[r2SCAN] TiPdPtGa (I-4m2): absorption of a small sphere in water (400 to 700 nm) = 12 μm²/μm³, absorption of a small sphere in water (700 to 1350 nm) = 4.2 μm²/μm³
[r2SCAN] Ta4Zn3 (P6/mmm): absorption of a small sphere in water (400 to 700 nm) = 14 μm²/μm³, absorption of a small sphere in water (700 to 1350 nm) = 4.3 μm²/μm³
[r2SCAN] ordered Hf3In0.5Ga0.5 (P4/mmm): absorption of a small sphere in water (400 to 700 nm) = 15 μm²/μm³, absorption of a small sphere in water (700 to 1350 nm) = 3.9 μm²/μm³
[r2SCAN] BaLa4Ag5 (P4/mmm): absorption of a small sphere in water (400 to 700 nm) = 28 μm²/μm³, absorption of a small sphere in water (700 to 1350 nm) = 9.1 μm²/μm³
[r2SCAN] Mg5InAl2 (I4/mcm): absorption of a small sphere in water (400 to 700 nm) = 7.5 μm²/μm³, absorption of a small sphere in water (700 to 1350 nm) = 1.8 μm²/μm³
[r2SCAN] CaAu6Al (P4/mmm): absorption of a small sphere in water (400 to 700 nm) = 28 μm²/μm³, absorption of a small sphere in water (700 to 1350 nm) = 3.0 μm²/μm³
[r2SCAN] Ti4Ir7Si6 (Im-3m): absorption of a small sphere in water (400 to 700 nm) = 8.4 μm²/μm³, absorption of a small sphere in water (700 to 1350 nm) = 2.3 μm²/μm³
[r2SCAN] ScMg2Co (P4mm): absorption of a small sphere in water (400 to 700 nm) = 17 μm²/μm³, absorption of a small sphere in water (700 to 1350 nm) = 6.1 μm²/μm³